[r2SCAN+rVV10 and r2SCAN] C₃H₉Cl₃GaOP (space group Cc) (remark: signs depend on the cell's orientation): e11 component of the piezoelectric stress tensor = 0.15 C/m2, e12 component of the piezoelectric stress tensor = 0.03 C/m2, e13 component of the piezoelectric stress tensor = 0.00 C/m2, e15 component of the piezoelectric stress tensor = -0.02 C/m2, e24 component of the piezoelectric stress tensor = -0.07 C/m2, e26 component of the piezoelectric stress tensor = 0.03 C/m2
[r2SCAN] Ba₂AlTaO₆ (space group R3̄m), at T = 300 K: lattice thermal conductivity along the a axis within a single 100 nm grain = 3.3 W/m-K, lattice thermal conductivity along the b axis within a single 100 nm grain = 3.3 W/m-K, lattice thermal conductivity κL of an individual 100 nm crystallite along the c axis = 3.8 W/m-K
[r2SCAN] La₂Ti₂O₅Se₂ (space group C2/m): centre of the most intense infrared absorption band = 867 cm⁻¹, maximum IR mode intensity = 6079 km/mol, total infrared intensity = 20243 km/mol, max. polar LO freq. = 1014 cm⁻¹
[r2SCAN+U] CaFe3O5 (space group Cmcm), at 600 K: frequency at 50% cumulative lattice thermal conductivity = 90 cm⁻¹, frequency at 90% cumulative lattice thermal conductivity = 286 cm⁻¹
[r2SCAN] RbLiS (space group P4/nmm): Rb-projected mean phonon frequency = 80 cm⁻¹, Li-projected mean phonon frequency = 312 cm⁻¹, S-projected mean phonon frequency = 178 cm⁻¹
[r2SCAN] tetragonal SiS₂ (space group I4̄2d), at T = 600 K: cubic force at classical thermal amplitudes (% of harmonic) = 21, % of heat-carrying phonon scattering from 4ph processes = 18, coherence contribution to lattice thermal conductivity in percent = 3
[r2SCAN] FeCo₃Ga₂ (space group P4/mmm): upper limit of the phonon spectrum = 308 cm⁻¹, centroid of the phonon DOS = 206 cm⁻¹, Debye temperature from the mean phonon frequency = 394 K, largest gap in the phonon spectrum = 0 cm⁻¹, zero-point vibrational energy (ZPVE) = 38.2 meV per atom, cv at 298 K = 0.369 J/g·K
[r2SCAN + SOC] CaCu4P2 (space group P42/mnm) (remark: The undoped crystal's own electrons and holes change the coefficient by 10 μV/K or more up to 10²¹ per cm³ at 300 K, up to 10²¹ at 600 K and up to 10²¹ at 900 K, and the second set's often at heavier doping and lower temperature too. Those values, of which some even have their sign reversed, hang on the overlap, and on giving electrons and holes the same relaxation time. r2SCAN can close a real gap): Seebeck coefficient S (undoped, DOS scattering, 300 K) = -10 μV/K, Seebeck coefficient S (undoped, DOS scattering, 600 K) = -12 μV/K, Seebeck coefficient S (undoped, DOS scattering, 900 K) = -12 μV/K
[r2SCAN] Na5Nd4Si4O16F (space group I-4): maximum longitudinal piezoelectric stress coefficient = 0.13 C/m2, maximum longitudinal piezoelectric strain coefficient = 1.7 pC/N, largest shear piezoelectric strain coefficient = 7.0 pC/N, hydrostatic d coefficient magnitude = 0.0 pC/N, longitudinal g_max = 15.6 mV m/N, largest squared thickness coupling factor = 0.1 %
[r2SCAN] GaAlN2 (space group P3m1): root-mean-square displacement of Ga along one axis at 0 K = 0.034 angstrom, root-mean-square displacement of Al along one axis at 0 K = 0.042 angstrom, root-mean-square displacement of N along one axis at 0 K = 0.048 angstrom
[r2SCAN] Ba3CaF8 (space group I4/mmm), at 300 K: cubic force at classical thermal amplitudes (% of harmonic) = 22, % of heat-carrying phonon scattering from 4ph processes = 9, coherence contribution to lattice thermal conductivity in percent = 12
[r2SCAN] TaO(PO₄) (space group Cc) (remark: signs depend on the cell's orientation): ionic Pockels tensor component r33^ion = 73.5 pm/V, ionic Pockels tensor component r31^ion = 40.7 pm/V, ionic Pockels tensor component r53^ion = 34.4 pm/V, ionic Pockels tensor component r13^ion = 31.9 pm/V, ionic Pockels tensor component r51^ion = 20.2 pm/V, ionic Pockels tensor component r11^ion = 19.4 pm/V